Simulation summary

| formula | symmetry | method | remark | direct absorption onset at α = 1 μm⁻¹ [eV] | calculated offset of the absorption onset above the band gap [eV] | direct absorption onset at α = 10 μm⁻¹ [eV] | α at 589 nm (direct transitions only) [per μm] | theoretical maximum power conversion efficiency of a 0.5 μm thick solar cell from direct absorption [%] |
|---|---|---|---|---|---|---|---|---|
| CaSrRb$_2$Cl$_6$ | P2$_1$/c, No. 14 | r2SCAN+rVV10 shifted to the HSE06 gap | - | 6.92 | 0.03 | 7.56 | 0.00 | 0.0 |
| C$_6$H$_6$AgBF$_4$N$_4$ | Pc, No. 7 | r2SCAN+rVV10 shifted to the HSE06 gap | - | 4.78 | 0.18 | 5.14 | 0.00 | 0.0 |
| lithium triniobate (LiNb$_3$O$_8$) | C2/c, No. 15 | r2SCAN shifted to the HSE06 gap | - | 4.65 | 0.28 | 4.84 | 0.00 | 0.0 |
| Fr$_2$HF | I4$_1$/amd, No. 141 | r2SCAN+rVV10 shifted to the HSE06 gap | - | 3.59 | 0.02 | 4.30 | 0.00 | 0.9 |
| HfMgLa$_2$O$_6$ | R-3, No. 148 | r2SCAN shifted to the HSE06 gap | - | 6.36 | 0.09 | 6.60 | 0.00 | 0.0 |
| K2U2O7 | P21/c | r2SCAN shifted to the HSE06 gap | - | 3.85 | 0.24 | 4.22 | 0.00 | 0.3 |
| nickelboussingaultite ((NH$_4$)$_2$Ni(SO$_4$)$_2$·6H$_2$O) | - | r2SCAN+U+rVV10 shifted to the HSE06 gap | - | 6.84 | 0.33 | 8.14 | 0.00 | 0.0 |
| RbCsSiSeS$_2$ | C2/m, No. 12 | r2SCAN+rVV10 shifted to the HSE06 gap | - | 4.11 | 0.48 | 4.62 | 0.00 | 0.0 |
| C$_{16}$H$_{10}$Cl$_4$O$_6$Zn | P-1, No. 2 | r2SCAN+rVV10 shifted to the HSE06 gap | - | 4.56 | 0.28 | 4.74 | 0.00 | 0.0 |
| NaNpWO4(SO4) | C2 | r2SCAN shifted to the HSE06 gap | - | 3.20 | 0.08 | 3.43 | 0.00 | 2.8 |
| lithium hexafluoroplatinate(IV) (Li$_2$PtF$_6$) | P4$_2$/mnm, No. 136 | r2SCAN shifted to the HSE06 gap | - | 5.01 | 0.21 | 5.26 | 0.00 | 0.0 |
| CrInScF$_6$ | C2, No. 5 | r2SCAN+U shifted to the HSE06 gap | - | 4.23 | 0.12 | 5.89 | 0.00 | 0.0 |
| BaZr(BO3)2 | R-3 | r2SCAN shifted to the HSE06 gap | - | 6.50 | 0.45 | 6.67 | 0.00 | 0.0 |
| NaFrBr$_2$ | P4/nmm, No. 129 | r2SCAN+rVV10 shifted to the HSE06 gap | - | 5.18 | 0.08 | 6.17 | 0.00 | 0.0 |
| HfNaKO$_3$ | C2/c, No. 15 | r2SCAN shifted to the HSE06 gap | - | 5.56 | 0.34 | 6.66 | 0.00 | 0.0 |
| BiPrO$_2$Cl$_2$ | P4mm, No. 99 | r2SCAN shifted to the HSE06 gap | 4f levels left out | 3.95 | 0.36 | 5.08 | 0.00 | 0.1 |